Calculated properties

TaF5 + GeH3 → TaF4 + GeH3F (abstraction, gas phase) by transition-state theory with Eckart tunneling on PBE0-D3(BJ)//ωB97X-D3(BJ) (remark: not checked against measurements; strong spin-orbit coupling is left out) → log10 of the high-pressure-limit rate constant (cm³ molecule⁻¹ s⁻¹) at 100 °C -18.8, log10 of the high-pressure-limit rate constant (cm³ molecule⁻¹ s⁻¹) at 200 °C -17.7, log10 of the high-pressure-limit rate constant (cm³ molecule⁻¹ s⁻¹) at 300 °C -16.9, log10 of the high-pressure-limit rate constant (cm³ molecule⁻¹ s⁻¹) at 400 °C -16.3
gas-phase reaction MoH2Cp2 + Si(OCH3)(OSiH3)3 → MoH2(CH3O)Cp + Si(OSiH3)3(cyclo[CHCHCHCHCH]), second reactant: a molecular model of a methoxy group; surface modeled: silica by transition-state theory with Eckart tunneling on ωB97M-V//ωB97X-D3(BJ) (remark: not checked against measurements) → log10 of the high-pressure-limit rate constant (cm³ molecule⁻¹ s⁻¹) at 100 °C -47.6, log10 of the high-pressure-limit rate constant (cm³ molecule⁻¹ s⁻¹) at 200 °C -41.3, log10 of the high-pressure-limit rate constant (cm³ molecule⁻¹ s⁻¹) at 300 °C -37.1, log10 of the high-pressure-limit rate constant (cm³ molecule⁻¹ s⁻¹) at 400 °C -34.1
Al(CH3O)2(CH3) + CH3OH → Al(CH3O)3 + CH4 (gas-phase protonolysis) by transition-state theory with Eckart tunneling on PBE0-D3(BJ)//ωB97X-D3(BJ) (remark: the same calculation in ωB97M-V missed its lab check on rates; overstated, as the saddle lies below the reactants) → log10 of the high-pressure-limit rate constant (cm³ molecule⁻¹ s⁻¹) at 100 °C -12.3, log10 of the high-pressure-limit rate constant (cm³ molecule⁻¹ s⁻¹) at 200 °C -12.8, log10 of the high-pressure-limit rate constant (cm³ molecule⁻¹ s⁻¹) at 300 °C -13.0, log10 of the high-pressure-limit rate constant (cm³ molecule⁻¹ s⁻¹) at 400 °C -13.2
Si(OCH3)4 + PH3 → CH3OSi(OCH3)(PH2)OCH3 + CH3OH (gas-phase protonolysis) by transition-state theory with Eckart tunneling on PW6B95-D3(BJ)//ωB97X-D3(BJ) (remark: the same calculation in ωB97M-V missed its lab check on rates) → log10 of the high-pressure-limit rate constant (cm³ molecule⁻¹ s⁻¹) at 100 °C -43.0, log10 of the high-pressure-limit rate constant (cm³ molecule⁻¹ s⁻¹) at 200 °C -36.7, log10 of the high-pressure-limit rate constant (cm³ molecule⁻¹ s⁻¹) at 300 °C -32.6, log10 of the high-pressure-limit rate constant (cm³ molecule⁻¹ s⁻¹) at 400 °C -29.6
vapor-phase H2S addition to WOF4 producing W(OH)(SH)F4 by transition-state theory with Eckart tunneling on r2SCAN-D4//ωB97X-D3(BJ) (remark: not checked against measurements; may be far slower at low pressure) → log10 of the high-pressure-limit rate constant (cm³ molecule⁻¹ s⁻¹) at 100 °C -25.1, log10 of the high-pressure-limit rate constant (cm³ molecule⁻¹ s⁻¹) at 200 °C -22.7, log10 of the high-pressure-limit rate constant (cm³ molecule⁻¹ s⁻¹) at 300 °C -21.0, log10 of the high-pressure-limit rate constant (cm³ molecule⁻¹ s⁻¹) at 400 °C -19.8
protolytic ligand substitution of PtF6(g) with (CH3)3CNH2(g) that produces Pt((CH3)3CNH)F5(g) and releases HF(g) by transition-state theory with Eckart tunneling on PBE0-D3(BJ)//ωB97X-D3(BJ) (remark: the same calculation in ωB97M-V missed its lab check on rates; in ωB97M-V at 300 °C it's limited by collisions, so only an upper bound; overstated, as the saddle lies below the reactants; strong spin-orbit coupling is left out) → log10 of the high-pressure-limit rate constant (cm³ molecule⁻¹ s⁻¹) at 100 °C -9.5, log10 of the high-pressure-limit rate constant (cm³ molecule⁻¹ s⁻¹) at 200 °C -9.5, log10 of the high-pressure-limit rate constant (cm³ molecule⁻¹ s⁻¹) at 300 °C -9.4, log10 of the high-pressure-limit rate constant (cm³ molecule⁻¹ s⁻¹) at 400 °C -9.4
gas-phase silylation reaction CoCl2 + Si2H6 → Co(SiH3)Cl + SiH3Cl by transition-state theory with Eckart tunneling on PW6B95-D3(BJ)//ωB97X-D3(BJ) (remark: not checked against measurements) → log10 of the high-pressure-limit rate constant (cm³ molecule⁻¹ s⁻¹) at 100 °C -22.9, log10 of the high-pressure-limit rate constant (cm³ molecule⁻¹ s⁻¹) at 200 °C -20.8, log10 of the high-pressure-limit rate constant (cm³ molecule⁻¹ s⁻¹) at 300 °C -19.5, log10 of the high-pressure-limit rate constant (cm³ molecule⁻¹ s⁻¹) at 400 °C -18.5
MoI4 + SiH3N(CH3)2 → Mo(N(CH3)2)I3 + SiH3I (ligand exchange, gas phase) by transition-state theory with Eckart tunneling on PW6B95-D3(BJ)//ωB97X-D3(BJ) (remark: not checked against measurements) → log10 of the high-pressure-limit rate constant (cm³ molecule⁻¹ s⁻¹) at 100 °C -19.2, log10 of the high-pressure-limit rate constant (cm³ molecule⁻¹ s⁻¹) at 200 °C -18.4, log10 of the high-pressure-limit rate constant (cm³ molecule⁻¹ s⁻¹) at 300 °C -17.9, log10 of the high-pressure-limit rate constant (cm³ molecule⁻¹ s⁻¹) at 400 °C -17.5
gas-phase protolysis MgCp2 + HCOOH → Mg(HCOO)Cp + CpH by transition-state theory with Eckart tunneling on PW6B95-D3(BJ)//ωB97X-D3(BJ) (remark: the same calculation in ωB97M-V missed its lab check on rates; overstated, as the saddle lies below the reactants) → log10 of the high-pressure-limit rate constant (cm³ molecule⁻¹ s⁻¹) at 100 °C -12.2, log10 of the high-pressure-limit rate constant (cm³ molecule⁻¹ s⁻¹) at 200 °C -12.6, log10 of the high-pressure-limit rate constant (cm³ molecule⁻¹ s⁻¹) at 300 °C -12.9, log10 of the high-pressure-limit rate constant (cm³ molecule⁻¹ s⁻¹) at 400 °C -13.0
Hf(N(CH3)2)4 + SiHCl3 → Hf(N(CH3)2)3(SiCl3) + HN(CH3)2 (silylation, gas phase) by transition-state theory with Eckart tunneling on ωB97M-V//ωB97X-D3(BJ) (remark: not checked against measurements) → log10 of the high-pressure-limit rate constant (cm³ molecule⁻¹ s⁻¹) at 100 °C -22.3, log10 of the high-pressure-limit rate constant (cm³ molecule⁻¹ s⁻¹) at 200 °C -20.8, log10 of the high-pressure-limit rate constant (cm³ molecule⁻¹ s⁻¹) at 300 °C -19.8, log10 of the high-pressure-limit rate constant (cm³ molecule⁻¹ s⁻¹) at 400 °C -19.1
gas-phase ligand exchange between Ti(CH3)Cl3 and AlCl3 to form TiCl4 and Al(CH3)Cl2 by transition-state theory with Eckart tunneling on r2SCAN-D4//ωB97X-D3(BJ) (remark: not checked against measurements; overstated, as the saddle lies below the reactants) → log10 of the high-pressure-limit rate constant (cm³ molecule⁻¹ s⁻¹) at 100 °C -14.9, log10 of the high-pressure-limit rate constant (cm³ molecule⁻¹ s⁻¹) at 200 °C -14.9, log10 of the high-pressure-limit rate constant (cm³ molecule⁻¹ s⁻¹) at 300 °C -14.9, log10 of the high-pressure-limit rate constant (cm³ molecule⁻¹ s⁻¹) at 400 °C -14.9
gas-phase reaction of SiH(N(CH3)2)3 and BH3 yielding SiH2(N(CH3)2)2 and BH2N(CH3)2 by transition-state theory with Eckart tunneling on ωB97M-V//ωB97X-D3(BJ) (remark: not checked against measurements; overstated, as the saddle lies below the reactants) → log10 of the high-pressure-limit rate constant (cm³ molecule⁻¹ s⁻¹) at 100 °C -9.6, log10 of the high-pressure-limit rate constant (cm³ molecule⁻¹ s⁻¹) at 200 °C -10.3, log10 of the high-pressure-limit rate constant (cm³ molecule⁻¹ s⁻¹) at 300 °C -10.9, log10 of the high-pressure-limit rate constant (cm³ molecule⁻¹ s⁻¹) at 400 °C -11.4